{"formula": "NiCu2Al4", "sg": "Cmmm", "case": "on the lattice of IrCu2Al4", "xc": "MACE-MPA-0 (machine-learned potential)", "bulk modulus [GPa]": 97}
{"formula": "orthorhombic Ni4PtFe", "sg": "No. 65", "xc": "EAM (force field)", "bulk modulus [GPa]": 189}